Computed values

Calculations on Br2Fe2O4Sr3 (I4/mmm) with r²SCAN+rVV10 yield a total magnetic moment per atom of 0.69 μB/atom.
Calculations on manganese aluminum (Pm-3m) (biaxially strained by +0.8% in the (001) plane) with MS1 yield a total magnetic moment per atom of 1.54 μB/atom.